MgZrNi₂ [P4/mmm], P4/mmm configuration, 33% heteroatomic pairs / vdW-DF2 (remark: doubtful: it includes the strain energy of another functional's geometry) / total energy with respect to the Fm3̄m-ordered phase: 38.84 meV/atom
Sr₂ScRuO₆ [P4/mmm], P4/mmm configuration, 33% heteroatomic pairs / SevenNet-0 (machine-learned potential) / total energy with respect to the Fm3̄m-ordered phase: 88.97 meV/atom